Calculated properties

Calculations on the (10-10) surface of Ta2NbN3 (P-62c) (4.5 Å film) with LDA yield a density of states within about 0.2 eV of the Fermi energy of 0.928 states/eV per atom. Calculations on epsilon-titanium monoxide with LDA (remark: doubtful) yield a density of states within about 0.2 eV of the Fermi energy of 0.136 states/eV per atom. Calculations on the hexagonal Hf3Sb (0001) surface (P63/mmc) (film thickness 10.3 Å) with PBE yield a density of states within about 0.2 eV of the Fermi energy of 0.759 states/eV per atom. With PBE, we obtain for the trigonal copper iron selenide (11-20) surface (P3m1) (film thickness 3.9 Å) (remark: doubtful) a density of states within about 0.2 eV of the Fermi energy of 0.817 states/eV per atom. With PW91, we obtain for the tetragonal RuNiSi4 (101) surface (P4/mmm) (film thickness 9.6 Å) a density of states within about 0.2 eV of the Fermi energy of 0.542 states/eV per atom. With PBE, we obtain for the (001) surface of HfZr2N3 (Immm) (4.8 Å film) a density of states within about 0.2 eV of the Fermi energy of 0.606 states/eV per atom. Calculations on the fcc titanium (110) surface (film thickness 5.7 Å) with PBEsol yield a density of states within about 0.2 eV of the Fermi energy of 1.878 states/eV per atom. With WC, we obtain for the rhombohedral Zr2BC (10-10) surface (R-3m) (film thickness 3.9 Å) a density of states within about 0.2 eV of the Fermi energy of 0.368 states/eV per atom. Calculations on Nb2GeS (Imm2) with PBEsol (remark: doubtful) yield a density of states within about 0.2 eV of the Fermi energy of 0.198 states/eV per atom. With PBE, we obtain for the (0001) surface of hcp Ru (P63/mmc) (8.5 Å film) a density of states within about 0.2 eV of the Fermi energy of 1.107 states/eV per atom. Calculations on a (100)-oriented slab of dimanganese arsenide (about 7 Å thick, with copper in place of the outermost manganese) with PBEsol yield a density of states within about 0.2 eV of the Fermi energy of 0.680 states/eV per atom, a spin polarisation near the Fermi level of 8.79 % and a maximum spin magnetic moment on a single atom of 3.244 μ_B. With PBEsol, we obtain for the monoclinic NiCu3 (010) surface (C2/m) (film thickness 3.8 Å) (remark: doubtful) a density of states within about 0.2 eV of the Fermi energy of 0.567 states/eV per atom.